Computed values

r2SCAN+rVV10 run on Ga2Se (gallium selenide) [I41/amd, #141] finished: average volume per atom = 24 Å³ per atom
r2SCAN+U+rVV10 run on Pb2TiO3 (lead titanium oxide) [P4/mmm, #123] finished: ΔEf = -1.9 eV per atom
r2SCANh run on Li2PoS3 [C2/c, #15] finished: energy change on hydrolysis to give H2S = -0.12 eV per H₂O
DFT (r2SCAN) run on GeMn4Se2 [P-3m1, #164] finished: magnetic moment = 0.0 μB/atom
r2SCAN+rVV10 run on Ge2In2S3 [R3m, #160] finished: volumetric mass density = 4.72 g/cm^3, energy relative to the most stable decomposition products = 48 meV/atom, atomisation energy per atom = 3.74 eV per atom
DFT (r2SCAN) run on (100) intermetallic FeGa surface [P4/mmm, #123] finished: surface energy = 1.4 J m⁻²
DFT (r2SCAN) run on Nb2Fe [Pmmm] finished: average volume per atom = 16 Å³ per atom
DFT (r2SCAN) run on Co2IrB (cobalt iridium boride) [Cmcm, #63] finished: volumetric mass density = 12.97 g/cm^3, energy relative to the most stable decomposition products = 26 meV/atom, atomisation energy per atom = 5.82 eV per atom, electronic DOS g(EF) = 0.63 per eV per atom